rock-salt RbBr (Fm-3m); LDA; static dielectric constant κ: 4.8 [measured: static permittivity = 4.7 (bulk)]
LiLuF₄ (LLF) (#88); rev-vdW-DF2; atomic volume: 11.7 Å3/atom